Formula & Space group & Case & Method & Remark & Result \\
\hline
FeB-type titanium monosilicide & Pnma, orthorhombic & substitutional Ag impurity at the Si site, 1 in 16 & PET-OMat-S (machine-learned potential) & - & substitution energy E$_{sub}$ 2.31 eV \\
tetragonal ZnSb$_2$ & P4$_3$2$_1$2, tetragonal & - & HSE06 & doubtful: it includes the strain energy of another functional's geometry & heat of formation -0.11 eV atom⁻¹ \\
cubic InCoRhSc & F$\bar{4}$3m, cubic & (110) surface plane, 11.0 Å film & HSE06 & - & WF 4.05 eV \\
Tl5Br3I2 & C2/m & neutral Br vacancy (6-fold site), 30-atom cell, from the pure elements & PBEsol & - & formation energy 2.88 eV \\
hexagonal AlTa$_4$B$_{10}$ & P6/mmm, hexagonal & - & LDA & - & density of states within about 0.4 eV of the Fermi energy 0.259 states/eV per atom \\
tetragonal HgNaRb$_2$F$_6$ & I4/m, tetragonal & - & vdW-DF3-opt2 & - & calculated E$_{gap}$ 0.00 eV \\
monoclinic Zn$_2$Fr$_2$Te$_3$ & C2/m, monoclinic & (010) surface plane, 11.2 Å film & mBEEF & doubtful: the cell's symmetry or starting geometry may have kept it from a lower structure & ionisation energy 4.31 eV \\
cubic IrPbNaH$_6$ & F$\bar{4}$3m, cubic & (110) surface plane, 10.4 Å film & HSE06 & - & calculated minimum direct band gap 2.984 eV \\